First-principles data

With GGA-PBEsol, we obtain for trigonal Cd3MgSeTe3 (P3m1, #156) a transverse speed of sound in a polycrystal of 1.571 km/s and an elastic Debye temperature of 165.0 K.
With r²SCAN, we obtain for NbFe2Ni5 (I4/mmm) a transverse speed of sound in a polycrystal of 3.042 km/s and an elastic Debye temperature of 446.9 K.
With r²SCAN, we obtain for Cu2MnSiS3Se (Cm) a transverse speed of sound in a polycrystal of 2.621 km/s and an elastic Debye temperature of 327.7 K.
Calculations on orthorhombic CsHg2InTe4 (cesium mercury indium telluride) (I222, #23) with r²SCAN yield a transverse speed of sound in a polycrystal of 1.083 km/s and an elastic Debye temperature of 103.2 K.
Calculations on WTiCrC3 (P-6m2) (P-6m2 order with 14% unlike pairs) with PET-OMat-S (machine-learned potential) yield a transverse speed of sound in a polycrystal of 4.580 km/s and an elastic Debye temperature of 706.3 K.
With r²SCAN, we obtain for NiPt5Cu4 (P4/mmm) a transverse speed of sound in a polycrystal of 2.152 km/s and an elastic Debye temperature of 303.1 K.
Calculations on monoclinic MgCd2Hg2Se5 (magnesium cadmium mercury selenide) (C2, #5) with PET-MAD-S 1.6 (machine-learned potential) yield a transverse speed of sound in a polycrystal of 1.550 km/s and an elastic Debye temperature of 169.8 K.
With PBEsol+U+D3(BJ), we obtain for tetragonal GdSc2ZnN (gadolinium scandium zinc nitride) (P4/mmm, #123) a transverse speed of sound in a polycrystal of 3.433 km/s and an elastic Debye temperature of 434.8 K.
Calculations on K2SnHfSe4 (P-1) with PET-OMat-S (machine-learned potential) yield a transverse speed of sound in a polycrystal of 1.941 km/s and an elastic Debye temperature of 210.8 K.
With GGA-PBEsol, we obtain for orthorhombic Al4B3Sb7 (Imm2, #44) a transverse speed of sound in a polycrystal of 2.876 km/s and an elastic Debye temperature of 329.7 K.
Calculations on monoclinic Ga2Rb2As2O (C2/m, #12) with GGA-PBEsol yield a transverse speed of sound in a polycrystal of 2.152 km/s and an elastic Debye temperature of 245.9 K.
Calculations on triclinic ScPS2Se2 (P1, #1) with r²SCAN yield a transverse speed of sound in a polycrystal of 2.194 km/s and an elastic Debye temperature of 247.7 K.